formula; space group; case; theory; remark; E_vac − E_VBM [eV]; experiment
Lu2MnS4; Fd-3m; (100) surface; DFT (r2SCAN); -; 5.78; -
AuYTe2(001) slab; P-421m, #113; -; DFT (r2SCAN); -; 4.98; -
Ga2SbAs; I-42d; (110) surface; r2SCAN+rVV10; -; 4.93; -
ZnCN2(01-12) slab; R-3m, #166; -; r2SCAN+rVV10; -; 5.25; -
RbB3O5(100) slab; P212121, #19; -; DFT (r2SCAN); -; 5.67; -
LiLaC2O6(010) slab; C2/c, #15; -; DFT (r2SCAN); -; 7.24; -
GaTeI(010) slab; Pnnm, #58; -; r2SCAN+rVV10; -; 6.01; -
HgMg2Te3(010) slab; Cc, #9; -; r2SCAN+rVV10; -; 5.86; -
BaLu2O4; Cmcm; (130) surface; DFT (r2SCAN); -; 4.08; -
YSI; Pmmn; (001) surface; r2SCAN+rVV10; -; 6.89; -
rock-salt RbBr(100) slab; -; -; DFT (r2SCAN); -; 6.13; -
Sb2OF8(001) slab; P2/c, #13; -; r2SCAN+rVV10; -; 10.34; -
Cd3K2GeP4(02-21) slab; P-3m1, #164; -; DFT (r2SCAN); -; 3.70; -
WO3; P21/c; (001) surface; DFT (r2SCAN); -; 8.11; -
4H-SiC(11-20) slab; P63mc, #186; -; DFT (r2SCAN); -; 5.60; SiC (phase not stated): ionisation energy = 6.5 eV (approximate value)
Cu6TaNbS8; P-4m2; (110) surface; DFT (r2SCAN); -; 4.81; -
TaCuO3(10-10) slab; R-3c, #167; -; DFT (r2SCAN); -; 4.84; -
Ti2CaBaO6(100) slab; Amm2, #38; -; DFT (r2SCAN); -; 4.58; -
BiAlCdTe(11-20) slab; R3m, #160; -; DFT (r2SCAN); -; 4.95; -
Ag2SrSiS4(010) slab; I222, #23; -; r2SCAN+rVV10; -; 5.26; -
cubic Ta2CaO6(111) slab; -; -; DFT (r2SCAN); -; 7.19; -
BaHf4N6; C2/m; (100) surface; DFT (r2SCAN); -; 1.29; -
Cu2CdSiSe4; Pmn21; (010) surface; DFT (r2SCAN); -; 5.08; -
elpasolite Rb2NaYF6; Fm-3m; (100) surface; DFT (r2SCAN); -; 7.20; -
Ta3NdO9(10-2) slab; P21/m, #11; -; DFT (r2SCAN); 4f levels left out; 6.98; -
HfCa3Si2O9(10-2) slab; P21/c, #14; -; DFT (r2SCAN); -; 5.57; -
MgHgSn2P4; I-4; (100) surface; r2SCAN+rVV10; -; 5.30; -
SnBa4Sb4(110) slab; P42/nmc, #137; -; r2SCAN+rVV10; -; 3.46; -
Ni4CaO8(01-18) slab; R-3m, #166; -; DFT (r2SCAN); -; 5.52; -
hexagonal ZnSe(11-20) slab; -; -; DFT (r2SCAN); -; 6.00; ZnSe (F-43m): ionisation energy = 6.82 eV (vacuum-cleaved surface)
HfGe2F8(001) slab; C2/m, #12; -; r2SCAN+rVV10; -; 7.36; -
PbCaCl4(100) slab; C2/m, #12; -; r2SCAN+rVV10; -; 7.56; -